r2SCAN meta-GGA predicts that La2RuSn4 (Amm2) has an unscreened Drude plasma energy of 2.76 eV, a lowest principal unscreened plasma frequency of 1.87 eV, a lowest plasmon energy of 12.85 eV, an opaque-surface solar absorptance α_sol of 48 %, a daylight transmittance of a 10 nm film of 27 % and a width of the energy range where the principal components of Re ε differ in sign of 0.00 eV.
r2SCAN meta-GGA gives NbTiSi2As2 (P4mm, No. 99) an unscreened Drude plasma energy of 3.55 eV, a lowest principal unscreened plasma frequency of 2.12 eV, a lowest plasmon energy of 19.99 eV, an opaque-surface solar absorptance α_sol of 50 %, a daylight transmittance of a 10 nm film of 18 % and a width of the energy range where the principal components of Re ε differ in sign of 0.00 eV.
r2SCAN meta-GGA gives InAuMg6 (P-6m2, No. 187) an unscreened Drude plasma energy of 5.61 eV, a lowest principal unscreened plasma frequency of 5.48 eV, a lowest plasmon energy of 11.19 eV, a −Re(ε)/Im(ε) at a wavelength of 633 nm of 1.1, an opaque-surface solar absorptance α_sol of 20 % and a daylight transmittance of a 10 nm film of 17 %.
r2SCAN meta-GGA predicts that SnGa2Ir2RhY3 (Amm2, No. 38) has an unscreened Drude plasma energy of 3.47 eV, a lowest principal unscreened plasma frequency of 2.57 eV, a lowest plasmon energy of 15.10 eV, an opaque-surface solar absorptance α_sol of 42 %, a daylight transmittance of a 10 nm film of 28 % and a width of the energy range where the principal components of Re ε differ in sign of 0.00 eV.
r2SCAN meta-GGA predicts that Ba2RuRhGa6 (Immm) has an unscreened Drude plasma energy of 1.86 eV, a lowest principal unscreened plasma frequency of 1.74 eV, a lowest plasmon energy of 12.47 eV, an opaque-surface solar absorptance α_sol of 51 %, a daylight transmittance of a 10 nm film of 24 % and a width of the energy range where the principal components of Re ε differ in sign of 0.00 eV.
r2SCAN meta-GGA gives TiRhCu (Pnma) an unscreened Drude plasma energy of 3.15 eV, a lowest principal unscreened plasma frequency of 2.90 eV, a lowest plasmon energy of 13.07 eV, an opaque-surface solar absorptance α_sol of 43 %, a daylight transmittance of a 10 nm film of 18 % and a width of the energy range where the principal components of Re ε differ in sign of 0.00 eV.
r2SCAN meta-GGA gives ZnHf2 (I4/mcm, No. 140) an unscreened Drude plasma energy of 3.18 eV, a lowest principal unscreened plasma frequency of 2.92 eV, a lowest plasmon energy of 16.74 eV, a −Re(ε)/Im(ε) at a wavelength of 633 nm of 0.09, an opaque-surface solar absorptance α_sol of 39 % and a daylight transmittance of a 10 nm film of 21 %.
r2SCAN meta-GGA predicts that AgPd3Ba4 (Pmm2, No. 25) has an unscreened Drude plasma energy of 2.88 eV, a lowest principal unscreened plasma frequency of 2.63 eV, a lowest plasmon energy of 5.96 eV, an opaque-surface solar absorptance α_sol of 54 %, a daylight transmittance of a 10 nm film of 38 % and a width of the energy range where the principal components of Re ε differ in sign of 0.00 eV.
r2SCAN meta-GGA predicts that In3AgRh2Y3 (P-62m, No. 189) has an unscreened Drude plasma energy of 4.11 eV, a lowest principal unscreened plasma frequency of 3.41 eV, a lowest plasmon energy of 12.20 eV, a −Re(ε)/Im(ε) at a wavelength of 633 nm of 0.02, an opaque-surface solar absorptance α_sol of 41 % and a daylight transmittance of a 10 nm film of 25 %.
r2SCAN meta-GGA predicts that YW3B4 (Pmm2) has an unscreened Drude plasma energy of 3.12 eV, a lowest principal unscreened plasma frequency of 2.55 eV, a lowest plasmon energy of 21.58 eV, an opaque-surface solar absorptance α_sol of 45 %, a daylight transmittance of a 10 nm film of 17 % and a width of the energy range where the principal components of Re ε differ in sign of 0.00 eV.
r2SCAN+rVV10 gives AuRh2Y6Te3 (C2/m, No. 12) an unscreened Drude plasma energy of 2.86 eV, a lowest principal unscreened plasma frequency of 2.60 eV, a lowest plasmon energy of 14.15 eV, an opaque-surface solar absorptance α_sol of 56 %, a daylight transmittance of a 10 nm film of 46 % and a width of the energy range where the principal components of Re ε differ in sign of 0.00 eV.
r2SCAN meta-GGA predicts that Al3NiTi2 (P6_3/mmc, No. 194) has an unscreened Drude plasma energy of 2.52 eV, a lowest principal unscreened plasma frequency of 2.12 eV, a lowest plasmon energy of 17.52 eV, a −Re(ε)/Im(ε) at a wavelength of 633 nm of 0.02, an opaque-surface solar absorptance α_sol of 44 % and a daylight transmittance of a 10 nm film of 23 %.
r2SCAN meta-GGA gives In6Ga (C2/m) an unscreened Drude plasma energy of 8.98 eV, a lowest principal unscreened plasma frequency of 8.53 eV, a lowest plasmon energy of 11.38 eV, a −Re(ε)/Im(ε) at a wavelength of 633 nm of 1.7, an opaque-surface solar absorptance α_sol of 12 % and a daylight transmittance of a 10 nm film of 14 %.
r2SCAN meta-GGA predicts that Ag7Pt3 (Amm2, No. 38) has an unscreened Drude plasma energy of 5.03 eV, a lowest principal unscreened plasma frequency of 4.63 eV, a −Re(ε)/Im(ε) at a wavelength of 633 nm of 0.46, an opaque-surface solar absorptance α_sol of 33 %, a daylight transmittance of a 10 nm film of 27 % and a width of the energy range where the principal components of Re ε differ in sign of 0.00 eV.
r2SCAN meta-GGA predicts that Cu2Ni3Ac (P6/mmm, No. 191) has an unscreened Drude plasma energy of 3.68 eV, a lowest principal unscreened plasma frequency of 3.24 eV, a lowest plasmon energy of 9.21 eV, a −Re(ε)/Im(ε) at a wavelength of 633 nm of 0.07, an opaque-surface solar absorptance α_sol of 41 % and a daylight transmittance of a 10 nm film of 21 %.
r2SCAN meta-GGA predicts that HfNi2P2 (P-3m1) has an unscreened Drude plasma energy of 4.17 eV, a lowest principal unscreened plasma frequency of 3.99 eV, a lowest plasmon energy of 20.64 eV, an opaque-surface solar absorptance α_sol of 46 %, a daylight transmittance of a 10 nm film of 33 % and a width of the energy range where the principal components of Re ε differ in sign of 0.00 eV.
r2SCAN meta-GGA gives CaNi2Al3 (P6/mmm) an unscreened Drude plasma energy of 5.03 eV, a lowest principal unscreened plasma frequency of 4.65 eV, a lowest plasmon energy of 15.11 eV, a −Re(ε)/Im(ε) at a wavelength of 633 nm of 0.12, an opaque-surface solar absorptance α_sol of 39 % and a daylight transmittance of a 10 nm film of 35 %.
r2SCAN meta-GGA gives PtSrP (P-6m2, No. 187) an unscreened Drude plasma energy of 5.11 eV, a lowest principal unscreened plasma frequency of 1.52 eV, a lowest plasmon energy of 1.08 eV, an interband transition threshold of 1.06 eV, a width Δ(ħω) of the transparency band above the plasmon of 0.00 eV and a −Re(ε)/Im(ε) at a wavelength of 633 nm of 1.0.
r2SCAN meta-GGA predicts that L21 SnNi2Mg has an unscreened Drude plasma energy of 6.54 eV, a lowest plasmon energy of 15.17 eV, an opaque-surface solar absorptance α_sol of 42 %, a daylight transmittance of a 10 nm film of 35 % and an average interband ε₂ between 800 and 2500 nm of 4.6.
r2SCAN meta-GGA predicts that Ni3MgSr2As4 (P-4m2, No. 115) has an unscreened Drude plasma energy of 3.39 eV, a lowest principal unscreened plasma frequency of 2.18 eV, a lowest plasmon energy of 15.10 eV, an opaque-surface solar absorptance α_sol of 50 %, a daylight transmittance of a 10 nm film of 62 % and a width of the energy range where the principal components of Re ε differ in sign of 0.00 eV.
r2SCAN meta-GGA gives Sc3Ni7B2 (P63/mmc) an unscreened Drude plasma energy of 3.11 eV, a lowest principal unscreened plasma frequency of 2.64 eV, a lowest plasmon energy of 9.86 eV, a −Re(ε)/Im(ε) at a wavelength of 633 nm of 0.31, an opaque-surface solar absorptance α_sol of 38 % and a daylight transmittance of a 10 nm film of 24 %.
r2SCAN meta-GGA gives RhNi3Sr2Sb4 (P-4m2, No. 115) an unscreened Drude plasma energy of 3.83 eV, a lowest principal unscreened plasma frequency of 2.12 eV, a lowest plasmon energy of 14.33 eV, a −Re(ε)/Im(ε) at a wavelength of 633 nm of 0.25, an opaque-surface solar absorptance α_sol of 44 % and a daylight transmittance of a 10 nm film of 43 %.
r2SCAN meta-GGA gives CaY2Pd9 (P4/mmm) an unscreened Drude plasma energy of 4.19 eV, a lowest plasmon energy of 9.30 eV, an opaque-surface solar absorptance α_sol of 50 %, a daylight transmittance of a 10 nm film of 23 %, a width of the energy range where the principal components of Re ε differ in sign of 0.00 eV and an average interband ε₂ between 800 and 2500 nm of 11.
r2SCAN meta-GGA predicts that Ni3MgCa2Ge4 (P-4m2, No. 115) has an unscreened Drude plasma energy of 4.80 eV, a lowest principal unscreened plasma frequency of 3.82 eV, a lowest plasmon energy of 15.05 eV, a −Re(ε)/Im(ε) at a wavelength of 633 nm of 0.55, an opaque-surface solar absorptance α_sol of 39 % and a daylight transmittance of a 10 nm film of 43 %.